DFT results

When hexagonal LaCdPb [P6_3mc, No. 186] is calculated with PET-MAD-S 1.6 (machine-learned potential), the volume is 28.5 Å³/atom.

We ran Stillinger-Weber (force field) on monoclinic Cd3Zn3S2Se4 [Cm, No. 8] and found that its volume is 24.2 Å³/atom.

When rhombohedral TiPt2S3Se3 [R3, No. 146] (on the lattice of TiSn2S3Se3) is calculated with GGA-PBEsol, the computed band gap is 0.85 eV.

When orthorhombic IrRh2Fe3Co2 [Fmmm, No. 69] is calculated with DFT-LDA, the density of states within about 0.2 eV of the Fermi level is 1.440 states/eV per atom, the spin polarisation near the Fermi level is 22.94 % and the largest spin moment on one atom is 2.516 μB.

When monoclinic Rb2Se5 [C2/m, No. 12] is calculated with GGA-PBEsol (remark: doubtful), the mean electronic relative permittivity is 9.736 and the long-wavelength refractive index (mean over directions) is 3.120.

When monoclinic C10H5F5Fe [P2_1/m, No. 11] (at 1 GPa) is calculated with SOGGA11-X, the computed smallest direct gap is 7.077 eV.

When orthorhombic GaAlSe3 [Cmc2_1, No. 36] is calculated with rev-vdW-DF2, the volume is 23.1 Å³/atom.

We ran MACE-MPA-0 (machine-learned potential) on orthorhombic Cu2SiSe2S [Cmc2_1, No. 36] and found that its formation energy is -0.32 eV/atom.

When 2H-niobium(IV) selenide (+4.5% uniaxial strain along [1-100], other dimensions held) is calculated with MS-B86bl, the density of states within about 0.2 eV of the Fermi level is 0.962 states/eV per atom.

When trigonal V5Mo [P-3m1, No. 164] is calculated with HSE (remark: doubtful: it relaxed to a cell whose proportions differ from the given one's by over 8%), the elastic constant C33 is 261.2 GPa, the elastic constant C44 is 76.67 GPa, the Poisson's ratio (Hill average) is 0.384, the longitudinal speed of sound in a polycrystal is 6.310 km/s, the transverse speed of sound in a polycrystal is 2.735 km/s and the elastic Debye temperature is 386.9 K.

When tetragonal Ti12Cu3Ni [I4/mmm, No. 139] (-1% uniaxial strain along [110]) is calculated with GGA-PBEsol, the density of states within about 0.4 eV of the Fermi level is 1.033 states/eV per atom, the energy relative to the unstrained cell is 0.440 meV/atom and the uniaxial stress, positive in tension is -0.957 GPa.

We ran GGA-PBEsol on tetragonal Zr4MoGa3 [I4/mcm, No. 140] (at 4 GPa) and found that its density of states within about 0.4 eV of the Fermi level is 0.885 states/eV per atom.

We ran r²SCAN+D3(BJ) on monoclinic ScInAl2O6 [Cm, No. 8] (remark: doubtful) and found that its hole mass (harmonic mean over directions) is 2.199 m_e.

We ran GGA-PBEsol on cubic SnFe3 [Pm-3m, No. 221] and found that its elastic Debye temperature is 391.6 K.

We ran r²SCAN on tetragonal Ir3CuAl4 [I4/mmm, No. 139] (I4/mmm order with 42% unlike pairs) and found that its formation energy is -0.86 eV/atom.

We ran DFT-LDA on rhombohedral Sc2FeCo3 [R-3m, No. 166] (+0.8% biaxial strain in the (0001) plane) and found that its density of states within about 0.2 eV of the Fermi level is 0.983 states/eV per atom, its spin polarisation near the Fermi level is -13.81 % and its largest spin moment on one atom is 1.524 μB.